Computed values

When Sc2ZnS [#63] is calculated with DFT (r2SCAN), the ratio of absorption cross-section to particle volume for a small sphere suspended in water at wavelengths of 400 to 700 nm is 32 μm²/μm³ and the ratio of absorption cross-section to particle volume for a small sphere suspended in water at wavelengths of 700 to 1350 nm is 6.8 μm²/μm³.

We ran DFT (r2SCAN) on La3Zn4Sn4 [#12] and found that its ratio of absorption cross-section to particle volume for a small sphere suspended in water at wavelengths of 400 to 700 nm is 12 μm²/μm³ and its ratio of absorption cross-section to particle volume for a small sphere suspended in water at wavelengths of 700 to 1350 nm is 4.4 μm²/μm³.

When Nb2Se [#12] is calculated with DFT (r2SCAN), the ratio of absorption cross-section to particle volume for a small sphere suspended in water at wavelengths of 400 to 700 nm is 13 μm²/μm³ and the ratio of absorption cross-section to particle volume for a small sphere suspended in water at wavelengths of 700 to 1350 nm is 4.7 μm²/μm³.

When La4RhAgAu2 [#166] is calculated with DFT (r2SCAN), the ratio of absorption cross-section to particle volume for a small sphere suspended in water at wavelengths of 400 to 700 nm is 19 μm²/μm³ and the ratio of absorption cross-section to particle volume for a small sphere suspended in water at wavelengths of 700 to 1350 nm is 8.3 μm²/μm³.

We ran DFT (r2SCAN) on YMgNiPd [#216] and found that its ratio of absorption cross-section to particle volume for a small sphere suspended in water at wavelengths of 400 to 700 nm is 37 μm²/μm³ and its ratio of absorption cross-section to particle volume for a small sphere suspended in water at wavelengths of 700 to 1350 nm is 5.0 μm²/μm³.

When LiCo2Ge [Fm-3m] is calculated with DFT (r2SCAN), the ratio of absorption cross-section to particle volume for a small sphere suspended in water at wavelengths of 400 to 700 nm is 21 μm²/μm³ and the ratio of absorption cross-section to particle volume for a small sphere suspended in water at wavelengths of 700 to 1350 nm is 5.7 μm²/μm³.

When BaCaMg2Sn2 [#164] is calculated with DFT (r2SCAN), the ratio of absorption cross-section to particle volume for a small sphere suspended in water at wavelengths of 400 to 700 nm is 12 μm²/μm³ and the ratio of absorption cross-section to particle volume for a small sphere suspended in water at wavelengths of 700 to 1350 nm is 2.6 μm²/μm³.

When Ru2Ir3Zn [#123] is calculated with DFT (r2SCAN), the ratio of absorption cross-section to particle volume for a small sphere suspended in water at wavelengths of 400 to 700 nm is 8.0 μm²/μm³ and the ratio of absorption cross-section to particle volume for a small sphere suspended in water at wavelengths of 700 to 1350 nm is 2.4 μm²/μm³.

When Ti3RhP2 [#115] is calculated with DFT (r2SCAN), the ratio of absorption cross-section to particle volume for a small sphere suspended in water at wavelengths of 400 to 700 nm is 15 μm²/μm³ and the ratio of absorption cross-section to particle volume for a small sphere suspended in water at wavelengths of 700 to 1350 nm is 4.0 μm²/μm³.

When ErCd [#221] is calculated with DFT (r2SCAN), the ratio of absorption cross-section to particle volume for a small sphere suspended in water at wavelengths of 400 to 700 nm is 19 μm²/μm³ and the ratio of absorption cross-section to particle volume for a small sphere suspended in water at wavelengths of 700 to 1350 nm is 6.3 μm²/μm³.

When Au2CuGa [#38] is calculated with DFT (r2SCAN), the ratio of absorption cross-section to particle volume for a small sphere suspended in water at wavelengths of 400 to 700 nm is 17 μm²/μm³ and the ratio of absorption cross-section to particle volume for a small sphere suspended in water at wavelengths of 700 to 1350 nm is 3.3 μm²/μm³.

We ran DFT (r2SCAN) on HfGeTe [#129] and found that its ratio of absorption cross-section to particle volume for a small sphere suspended in water at wavelengths of 400 to 700 nm is 8.8 μm²/μm³ and its ratio of absorption cross-section to particle volume for a small sphere suspended in water at wavelengths of 700 to 1350 nm is 9.3 μm²/μm³.

We ran DFT (r2SCAN) on BaCaAu2 [Amm2] and found that its ratio of absorption cross-section to particle volume for a small sphere suspended in water at wavelengths of 400 to 700 nm is 30 μm²/μm³ and its ratio of absorption cross-section to particle volume for a small sphere suspended in water at wavelengths of 700 to 1350 nm is 9.5 μm²/μm³.

We ran DFT (r2SCAN) on Ti4FeCo3 [P4/mmm] and found that its ratio of absorption cross-section to particle volume for a small sphere suspended in water at wavelengths of 400 to 700 nm is 8.4 μm²/μm³ and its ratio of absorption cross-section to particle volume for a small sphere suspended in water at wavelengths of 700 to 1350 nm is 5.1 μm²/μm³.

When Hf2VMn3 [#166] is calculated with DFT (r2SCAN), the ratio of absorption cross-section to particle volume for a small sphere suspended in water at wavelengths of 400 to 700 nm is 12 μm²/μm³ and the ratio of absorption cross-section to particle volume for a small sphere suspended in water at wavelengths of 700 to 1350 nm is 4.6 μm²/μm³.

When NbMnFeGa [#216] is calculated with DFT (r2SCAN), the ratio of absorption cross-section to particle volume for a small sphere suspended in water at wavelengths of 400 to 700 nm is 10 μm²/μm³ and the ratio of absorption cross-section to particle volume for a small sphere suspended in water at wavelengths of 700 to 1350 nm is 5.2 μm²/μm³.

We ran DFT (r2SCAN) on Ca4MgAl2 [#166] and found that its ratio of absorption cross-section to particle volume for a small sphere suspended in water at wavelengths of 400 to 700 nm is 23 μm²/μm³ and its ratio of absorption cross-section to particle volume for a small sphere suspended in water at wavelengths of 700 to 1350 nm is 7.8 μm²/μm³.

When TiNbSnN [P-6m2] is calculated with DFT (r2SCAN), the ratio of absorption cross-section to particle volume for a small sphere suspended in water at wavelengths of 400 to 700 nm is 16 μm²/μm³ and the ratio of absorption cross-section to particle volume for a small sphere suspended in water at wavelengths of 700 to 1350 nm is 5.0 μm²/μm³.

When Nb2V3B6 [#65] is calculated with DFT (r2SCAN), the ratio of absorption cross-section to particle volume for a small sphere suspended in water at wavelengths of 400 to 700 nm is 13 μm²/μm³ and the ratio of absorption cross-section to particle volume for a small sphere suspended in water at wavelengths of 700 to 1350 nm is 4.7 μm²/μm³.

We ran DFT (r2SCAN) on Sr2Pd4Sn3Sb [#115] and found that its ratio of absorption cross-section to particle volume for a small sphere suspended in water at wavelengths of 400 to 700 nm is 34 μm²/μm³ and its ratio of absorption cross-section to particle volume for a small sphere suspended in water at wavelengths of 700 to 1350 nm is 4.3 μm²/μm³.

When Zr3PdPt2In2Al [#38] is calculated with DFT (r2SCAN), the ratio of absorption cross-section to particle volume for a small sphere suspended in water at wavelengths of 400 to 700 nm is 13 μm²/μm³ and the ratio of absorption cross-section to particle volume for a small sphere suspended in water at wavelengths of 700 to 1350 nm is 3.8 μm²/μm³.

When La2ZnN2 [I4/mmm] is calculated with DFT (r2SCAN), the ratio of absorption cross-section to particle volume for a small sphere suspended in water at wavelengths of 400 to 700 nm is 25 μm²/μm³ and the ratio of absorption cross-section to particle volume for a small sphere suspended in water at wavelengths of 700 to 1350 nm is 12 μm²/μm³.

When TiTa2NbB4 [#25] is calculated with DFT (r2SCAN), the ratio of absorption cross-section to particle volume for a small sphere suspended in water at wavelengths of 400 to 700 nm is 13 μm²/μm³ and the ratio of absorption cross-section to particle volume for a small sphere suspended in water at wavelengths of 700 to 1350 nm is 4.7 μm²/μm³.

When Pt5TlSi [P4/mmm] is calculated with DFT (r2SCAN), the ratio of absorption cross-section to particle volume for a small sphere suspended in water at wavelengths of 400 to 700 nm is 13 μm²/μm³ and the ratio of absorption cross-section to particle volume for a small sphere suspended in water at wavelengths of 700 to 1350 nm is 4.2 μm²/μm³.

We ran DFT (r2SCAN) on BaAuAl2Ge [#107] and found that its ratio of absorption cross-section to particle volume for a small sphere suspended in water at wavelengths of 400 to 700 nm is 12 μm²/μm³ and its ratio of absorption cross-section to particle volume for a small sphere suspended in water at wavelengths of 700 to 1350 nm is 7.2 μm²/μm³.

We ran r²SCAN+rVV10 on CaLa2P2 [#127] and found that its ratio of absorption cross-section to particle volume for a small sphere suspended in water at wavelengths of 400 to 700 nm is 11 μm²/μm³ and its ratio of absorption cross-section to particle volume for a small sphere suspended in water at wavelengths of 700 to 1350 nm is 6.6 μm²/μm³.

When Rh5Sn2Ge [#55] is calculated with DFT (r2SCAN), the ratio of absorption cross-section to particle volume for a small sphere suspended in water at wavelengths of 400 to 700 nm is 17 μm²/μm³ and the ratio of absorption cross-section to particle volume for a small sphere suspended in water at wavelengths of 700 to 1350 nm is 3.8 μm²/μm³.

When BaRhIn4 [Pmma] is calculated with DFT (r2SCAN), the ratio of absorption cross-section to particle volume for a small sphere suspended in water at wavelengths of 400 to 700 nm is 16 μm²/μm³ and the ratio of absorption cross-section to particle volume for a small sphere suspended in water at wavelengths of 700 to 1350 nm is 3.9 μm²/μm³.

We ran DFT (r2SCAN) on VCuSb [#129] and found that its ratio of absorption cross-section to particle volume for a small sphere suspended in water at wavelengths of 400 to 700 nm is 11 μm²/μm³ and its ratio of absorption cross-section to particle volume for a small sphere suspended in water at wavelengths of 700 to 1350 nm is 5.4 μm²/μm³.

We ran DFT (r2SCAN) on SrCaPd2Al4 [#38] and found that its ratio of absorption cross-section to particle volume for a small sphere suspended in water at wavelengths of 400 to 700 nm is 24 μm²/μm³ and its ratio of absorption cross-section to particle volume for a small sphere suspended in water at wavelengths of 700 to 1350 nm is 6.6 μm²/μm³.

When InGaSn3 [#11] is calculated with DFT (r2SCAN), the ratio of absorption cross-section to particle volume for a small sphere suspended in water at wavelengths of 400 to 700 nm is 7.1 μm²/μm³ and the ratio of absorption cross-section to particle volume for a small sphere suspended in water at wavelengths of 700 to 1350 nm is 1.7 μm²/μm³.

When Ir12In2Si7 [#174] is calculated with DFT (r2SCAN), the ratio of absorption cross-section to particle volume for a small sphere suspended in water at wavelengths of 400 to 700 nm is 11 μm²/μm³ and the ratio of absorption cross-section to particle volume for a small sphere suspended in water at wavelengths of 700 to 1350 nm is 3.9 μm²/μm³.